{"formula": "low-density amorphous structure of InGaZnO4 at 5.53 grams per cubic centimetre", "case": "O atom (neighbours Ga at 1.88 Å (which has 4 O), In at 2.04 Å (4 O), In at 2.07 Å (5 O); 2.35 Å from the defect) at an O vacancy (charge +2; the missing O was bonded to 2 In and 1 Ga; nearest metals In at 2.1 Å, In at 2.5 Å, Ga at 2.6 Å, Ga at 3.2 Å and Zn at 3.6 Å), 1 eV smearing, energy calibration from the experimental ZnO peak position", "xc": "r2SCAN with half a core hole", "remark": "such values missed their lab check; a learned potential made the glass; includes a lasting rearrangement of the glass", "onset of the O K-edge absorption (where the cross-section reaches 0.25 Mb) [eV]": 531.78, "centroid of the O K-edge absorption (over 528 to 548 eV) [eV]": 538.80, "peak energy of the O K-edge absorption (1st of 3 peaks) [eV]": 535.3, "peak energy of the O K-edge absorption (2nd of 3 peaks) [eV]": 537.4, "peak energy of the O K-edge absorption (3rd of 3 peaks) [eV]": 542.1}
{"formula": "amorphous Ga-Zn-O with Ga:Zn = 2:1", "case": "O atom (neighbours Ga at 1.86 Å (which has 4 O), Ga at 1.88 Å (4 O), Zn at 1.95 Å (4 O); 2.94 Å from the defect) at an O vacancy (charge +2; the missing O was bonded to 2 Ga and 1 Zn; nearest metals Ga at 2.3 Å, Ga at 2.5 Å, Ga at 2.6 Å, Zn at 3.1 Å and Ga at 3.4 Å), 1 eV smearing, energy calibration from the experimental ZnO peak position", "xc": "r2SCAN with half a core hole", "remark": "such values missed their lab check; a learned potential made the glass", "onset of the O K-edge absorption (where the cross-section reaches 0.25 Mb) [eV]": 532.47, "centroid of the O K-edge absorption (over 528 to 548 eV) [eV]": 539.24, "peak energy of the O K-edge absorption (1st of 3 peaks) [eV]": 534.7, "peak energy of the O K-edge absorption (2nd of 3 peaks) [eV]": 537.2, "peak energy of the O K-edge absorption (3rd of 3 peaks) [eV]": 539.8}
{"formula": "amorphous multicomponent oxide with In, Ga and Zn cations in a mole ratio of 2:3:1", "case": "O atom (neighbours Ga at 1.87 Å (which has 4 O), Ga at 1.88 Å (4 O), Ga at 1.92 Å (4 O); 2.9 Å from the defect) at an O vacancy (charge 0; the missing O was bonded to 1 In and 2 Ga; nearest metals Ga at 1.6 Å, In at 1.7 Å, Ga at 2.8 Å, Ga at 3.2 Å and Ga at 3.6 Å), 1 eV smearing, energy calibration from the experimental ZnO peak position", "xc": "r2SCAN with half a core hole", "remark": "such values missed their lab check; a learned potential made the glass; includes a lasting rearrangement of the glass", "onset of the O K-edge absorption (where the cross-section reaches 0.25 Mb) [eV]": 533.30, "centroid of the O K-edge absorption (over 528 to 548 eV) [eV]": 538.98, "peak energy of the O K-edge absorption (1st of 2 peaks) [eV]": 535.9, "peak energy of the O K-edge absorption (2nd of 2 peaks) [eV]": 537.8}
{"formula": "amorphous In-Zn-O with In:Zn = 1:1", "case": "O atom (neighbours Zn at 1.93 Å (which has 4 O), In at 2.07 Å (6 O), In at 2.08 Å (6 O), In at 2.29 Å (6 O)), pristine structure from quench run 7, 1 eV line broadening, absolute energy scale set by the measured peak of ZnO", "xc": "r2SCAN with a full core hole", "remark": "such values missed their lab check; a learned potential made the glass", "onset of the O K-edge absorption (where the cross-section reaches 0.25 Mb) [eV]": 532.03, "centroid of the O K-edge absorption (over 528 to 548 eV) [eV]": 538.71, "peak energy of the O K-edge absorption (1st of 4 peaks) [eV]": 533.3, "peak energy of the O K-edge absorption (2nd of 4 peaks) [eV]": 537.3, "peak energy of the O K-edge absorption (3rd of 4 peaks) [eV]": 539.9, "peak energy of the O K-edge absorption (4th of 4 peaks) [eV]": 542.2}
{"formula": "amorphous multicomponent oxide with In, Ga and Zn cations in a mole ratio of 10:1:1", "case": "random O atom, no defects", "xc": "r2SCAN with a full core hole", "remark": "such values missed their lab check; a learned potential made the glass", "onset of the O K-edge absorption (where the cross-section reaches 0.25 Mb, with 1 eV broadening, calibrated to ZnO's measured peak, mean over the 14 sites where it's bonded to 3 In) [eV]": 531.18, "onset of the O K-edge absorption (where the cross-section reaches 0.25 Mb, with 1 eV broadening, calibrated to ZnO's measured peak, mean over the 7 sites where it's bonded to 3 In and 1 Ga) [eV]": 531.95, "onset of the O K-edge absorption (where the cross-section reaches 0.25 Mb, with 1 eV broadening, calibrated to ZnO's measured peak, mean over the 6 sites where it's bonded to 3 In and 1 Zn) [eV]": 531.63, "onset of the O K-edge absorption (where the cross-section reaches 0.25 Mb, with 1 eV broadening, calibrated to ZnO's measured peak, mean over the 19 sites where it's bonded to 4 In) [eV]": 531.52, "centroid of the O K-edge absorption (over 528 to 548 eV, with 1 eV broadening, calibrated to ZnO's measured peak, mean over 56 sites) [eV]": 538.31, "centroid of the O K-edge absorption (over 528 to 548 eV, with 1 eV broadening, calibrated to ZnO's measured peak, lowest of 56 sites) [eV]": 537.80}
{"formula": "amorphous multicomponent oxide with In, Ga and Zn cations in a mole ratio of 2:1:1", "case": "O atom (of a hydroxyl; neighbours In at 2.08 Å (which has 6 O), In at 2.29 Å (6 O), In at 2.51 Å (7 O); H at 0.982 Å; 0.98 Å from the defect) at interstitial H (charge +1; as a hydroxyl; nearest metals Zn at 2.5 Å, In at 2.5 Å, Ga at 2.7 Å, In at 2.7 Å and In at 2.9 Å), 1 eV smearing, energy calibration from the experimental ZnO peak position", "xc": "LAK with a full core hole on r2SCAN geometries", "remark": "such values missed their lab check; a learned potential made the glass; includes a lasting rearrangement of the glass", "onset of the O K-edge absorption (where the cross-section reaches 0.25 Mb) [eV]": 533.34, "centroid of the O K-edge absorption (over 528 to 548 eV) [eV]": 539.43, "peak energy of the O K-edge absorption (1st of 2 peaks) [eV]": 535.1, "peak energy of the O K-edge absorption (2nd of 2 peaks) [eV]": 537.7}
{"formula": "amorphous multicomponent oxide with In, Ga and Zn cations in a mole ratio of 1:3:6", "case": "O atom (neighbours Ga at 1.93 Å (which has 4 O), Zn at 1.97 Å (4 O), Zn at 1.99 Å (3 O), In at 2.16 Å (5 O); 2.54 Å from the defect) at an O vacancy (charge +2; the missing O was bonded to 1 Ga and 3 Zn; nearest metals Zn at 2.0 Å, Zn at 2.5 Å, Zn at 2.8 Å, Zn at 2.8 Å and Ga at 3.0 Å), 1 eV smearing, energy calibration from the experimental ZnO peak position", "xc": "LAK with a full core hole on r2SCAN geometries", "remark": "such values missed their lab check; a learned potential made the glass; includes a lasting rearrangement of the glass", "onset of the O K-edge absorption (where the cross-section reaches 0.25 Mb) [eV]": 532.59, "centroid of the O K-edge absorption (over 528 to 548 eV) [eV]": 538.54, "peak energy of the O K-edge absorption (1st of 3 peaks) [eV]": 534.1, "peak energy of the O K-edge absorption (2nd of 3 peaks) [eV]": 537.9, "peak energy of the O K-edge absorption (3rd of 3 peaks) [eV]": 544.7}
{"formula": "amorphous In-Zn-O with In:Zn = 5:1", "case": "O atom (neighbours In at 2.11 Å (which has 5 O), In at 2.13 Å (6 O), In at 2.30 Å (5 O), In at 2.38 Å (6 O); 1.7 Å from the defect) at an O vacancy (charge +2; the missing O was bonded to 3 In; nearest metals In at 2.0 Å, In at 2.3 Å, In at 2.7 Å, In at 3.2 Å and In at 3.3 Å), 1 eV smearing, energy calibration from the experimental ZnO peak position", "xc": "r2SCAN with a full core hole", "remark": "such values missed their lab check; a learned potential made the glass", "onset of the O K-edge absorption (where the cross-section reaches 0.25 Mb) [eV]": 531.42, "centroid of the O K-edge absorption (over 528 to 548 eV) [eV]": 538.02, "peak energy of the O K-edge absorption (1st of 4 peaks) [eV]": 533.0, "peak energy of the O K-edge absorption (2nd of 4 peaks) [eV]": 537.7, "peak energy of the O K-edge absorption (3rd of 4 peaks) [eV]": 540.4, "peak energy of the O K-edge absorption (4th of 4 peaks) [eV]": 545.6}
{"formula": "amorphous In-Ga-O with In:Ga = 1:2", "case": "O atom (neighbours Ga at 1.76 Å (which has 4 O), Ga at 1.77 Å (4 O)), pristine structure from quench run 7, 1 eV line broadening, absolute energy scale set by the measured peak of ZnO", "xc": "r2SCAN with half a core hole", "remark": "such values missed their lab check; a learned potential made the glass", "onset of the O K-edge absorption (where the cross-section reaches 0.25 Mb) [eV]": 531.94, "centroid of the O K-edge absorption (over 528 to 548 eV) [eV]": 538.97, "peak energy of the O K-edge absorption (1st of 3 peaks) [eV]": 535.1, "peak energy of the O K-edge absorption (2nd of 3 peaks) [eV]": 536.4, "peak energy of the O K-edge absorption (3rd of 3 peaks) [eV]": 543.9}
{"formula": "amorphous In-Zn-O with In:Zn = 1:2", "case": "O atom (neighbours Zn at 1.97 Å (which has 4 O), In at 2.10 Å (6 O), In at 2.14 Å (5 O), In at 2.40 Å (6 O)), pristine structure from quench run 1, 1 eV line broadening, absolute energy scale set by the measured peak of ZnO", "xc": "r2SCAN with a full core hole", "remark": "such values missed their lab check; a learned potential made the glass", "onset of the O K-edge absorption (where the cross-section reaches 0.25 Mb) [eV]": 531.75, "centroid of the O K-edge absorption (over 528 to 548 eV) [eV]": 538.46, "peak energy of the O K-edge absorption (1st of 3 peaks) [eV]": 533.4, "peak energy of the O K-edge absorption (2nd of 3 peaks) [eV]": 537.2, "peak energy of the O K-edge absorption (3rd of 3 peaks) [eV]": 544.1}
{"formula": "amorphous multicomponent oxide with In, Ga and Zn cations in a mole ratio of 4:1:1", "case": "O atom (of those within 4 Å) whose 1s level changes most at an O vacancy (charge 0)", "xc": "LAK with a full core hole on r2SCAN geometries", "remark": "such values missed their lab check; a learned potential made the glass; some sites may ionize in a larger cell; some sites aren't minima in HSE06; some sites include a lasting rearrangement of the glass", "onset of the O K-edge absorption (where the cross-section reaches 0.25 Mb, with 1 eV broadening, calibrated to ZnO's measured peak, mean over the 3 sites where it's bonded to 3 In) [eV]": 530.93, "onset of the O K-edge absorption (where the cross-section reaches 0.25 Mb, with 1 eV broadening, calibrated to ZnO's measured peak, mean over the 3 sites where it's bonded to 3 In and 1 Zn) [eV]": 531.00, "onset of the O K-edge absorption (where the cross-section reaches 0.25 Mb, with 1 eV broadening, calibrated to ZnO's measured peak, mean over the 6 sites where it's bonded to 4 In) [eV]": 531.24, "centroid of the O K-edge absorption (over 528 to 548 eV, with 1 eV broadening, calibrated to ZnO's measured peak, mean over 25 sites) [eV]": 538.32, "centroid of the O K-edge absorption (over 528 to 548 eV, with 1 eV broadening, calibrated to ZnO's measured peak, lowest of 25 sites) [eV]": 537.49, "centroid of the O K-edge absorption (over 528 to 548 eV, with 1 eV broadening, calibrated to ZnO's measured peak, highest of 25 sites) [eV]": 538.78}
{"formula": "amorphous In-Ga-O with In:Ga = 1:1", "case": "O atom (neighbours Ga at 2.00 Å (which has 4 O), In at 2.15 Å (5 O), In at 2.24 Å (6 O), In at 2.39 Å (6 O); 2.19 Å from the defect) at an O vacancy (charge +2; the missing O was bonded to 1 In and 3 Ga; nearest metals Ga at 2.2 Å, Ga at 2.3 Å, Ga at 2.3 Å, In at 2.7 Å and Ga at 3.0 Å), 1 eV smearing, energy calibration from the experimental ZnO peak position", "xc": "r2SCAN with half a core hole", "remark": "such values missed their lab check; a learned potential made the glass", "onset of the O K-edge absorption (where the cross-section reaches 0.25 Mb) [eV]": 531.45, "centroid of the O K-edge absorption (over 528 to 548 eV) [eV]": 538.59, "peak energy of the O K-edge absorption (1st of 3 peaks) [eV]": 533.1, "peak energy of the O K-edge absorption (2nd of 3 peaks) [eV]": 535.9, "peak energy of the O K-edge absorption (3rd of 3 peaks) [eV]": 540.1}
{"formula": "amorphous In-Ga-Zn oxide (In:Ga:Zn = 1:2:1)", "case": "O atom (neighbours Ga at 1.85 Å (which has 4 O), In at 2.01 Å (5 O), In at 2.09 Å (5 O)), defect-free, quenched sample 5, 1 eV broadening, energy scale calibrated to ZnO's measured peak", "xc": "r2SCAN with half a core hole", "remark": "such values missed their lab check; a learned potential made the glass", "onset of the O K-edge absorption (where the cross-section reaches 0.25 Mb) [eV]": 531.93, "centroid of the O K-edge absorption (over 528 to 548 eV) [eV]": 539.22, "peak energy of the O K-edge absorption (1st of 3 peaks) [eV]": 534.4, "peak energy of the O K-edge absorption (2nd of 3 peaks) [eV]": 538.2, "peak energy of the O K-edge absorption (3rd of 3 peaks) [eV]": 540.9}
{"formula": "amorphous multicomponent oxide with In, Ga and Zn cations in a mole ratio of 3:2:1", "case": "O atom (of a hydroxyl; neighbours Ga at 2.02 Å (which has 5 O), In at 2.17 Å (6 O), In at 2.21 Å (6 O); H at 0.994 Å; 0.99 Å from the defect) at interstitial H (charge +1; as a hydroxyl; nearest metals Ga at 2.4 Å, Ga at 2.6 Å, Ga at 2.6 Å, In at 2.6 Å and In at 2.9 Å), 1 eV smearing, energy calibration from the experimental ZnO peak position", "xc": "r2SCAN with a full core hole", "remark": "such values missed their lab check; a learned potential made the glass", "onset of the O K-edge absorption (where the cross-section reaches 0.25 Mb) [eV]": 533.79, "centroid of the O K-edge absorption (over 528 to 548 eV) [eV]": 539.97, "peak energy of the O K-edge absorption (1st of 3 peaks) [eV]": 535.6, "peak energy of the O K-edge absorption (2nd of 3 peaks) [eV]": 537.9, "peak energy of the O K-edge absorption (3rd of 3 peaks) [eV]": 539.9}
{"formula": "amorphous Ga-Zn-O with Ga:Zn = 1:1", "case": "O atom (neighbours Ga at 1.86 Å (which has 4 O), Ga at 1.89 Å (4 O), Ga at 1.89 Å (4 O)), pristine structure from quench run 6, 1 eV line broadening, absolute energy scale set by the measured peak of ZnO", "xc": "r2SCAN with half a core hole", "remark": "such values missed their lab check; a learned potential made the glass", "onset of the O K-edge absorption (where the cross-section reaches 0.25 Mb) [eV]": 533.22, "centroid of the O K-edge absorption (over 528 to 548 eV) [eV]": 539.41, "peak energy of the O K-edge absorption (1st of 2 peaks) [eV]": 535.6, "peak energy of the O K-edge absorption (2nd of 2 peaks) [eV]": 538.1}
{"formula": "amorphous multicomponent oxide with In, Ga and Zn cations in a mole ratio of 2:1:2", "case": "O atom (neighbours Zn at 1.86 Å (which has 4 O), Zn at 1.89 Å (4 O), In at 2.10 Å (6 O)), pristine structure from quench run 6, 1 eV line broadening, absolute energy scale set by the measured peak of ZnO", "xc": "LAK with a full core hole on r2SCAN geometries", "remark": "such values missed their lab check; a learned potential made the glass", "onset of the O K-edge absorption (where the cross-section reaches 0.25 Mb) [eV]": 531.27, "centroid of the O K-edge absorption (over 528 to 548 eV) [eV]": 538.62, "peak energy of the O K-edge absorption (1st of 4 peaks) [eV]": 533.7, "peak energy of the O K-edge absorption (2nd of 4 peaks) [eV]": 538.2, "peak energy of the O K-edge absorption (3rd of 4 peaks) [eV]": 540.5, "peak energy of the O K-edge absorption (4th of 4 peaks) [eV]": 546.9}